Calculated properties

Task: estimate the SevenNet-l3i5+D3(BJ) (machine-learned potential) result for BaCa$_{3}$O$_{4}$ [Cmmm].
Answer: mean atomic volume 16 Å^3/atom

Q: What does r²SCAN give for Al5Bi2AsSe3 [Pmm2]?
A: The ΔE$_{f}$ is -0.5 eV/atom.

Q: What does HSE12s give for ZrIrCoAl [F$\bar{4}$3m]?
A: The lowest zone-centre optic mode frequency (negative when imaginary) is 162.5 cm^-1.

Q: What does MACE-MPA-0 (machine-learned potential) give for HfZrTa$_{2}$Ge$_{2}$ [I4mm] (under uniaxial strain of -0.5% in the [110] direction) (remark: without LO-TO splitting)?
A: The maximum zone-center phonon frequency (no LO-TO splitting) is 227 cm^-1.

Task: estimate the PBEsol result for NbMnRuIr [F$\bar{4}$3m] ((111)-plane biaxial strain: +1%).
Answer: mean atomic volume 15 Å^3/atom

Task: estimate the rev-vdW-DF2 result for IrAl$_{2}$ [Immm].
Answer: mean atomic volume 14 Å^3/atom

Task: estimate the PBEsol+DMFT result for TiAg$_{3}$ [P6$_{3}$/mmc] ((0001)-plane biaxial strain: +1%).
Answer: maximum dynamically screened moment of a d shell in the paramagnetic state 0.885 μ_B, largest instantaneous d-shell moment m$_{inst}$ 1.864 μ_B and QP mass enhancement 1.678

Task: estimate the optPBE-vdW result for SrMgAl$_{2}$ [R3m].
Answer: mean atomic volume 28 Å^3/atom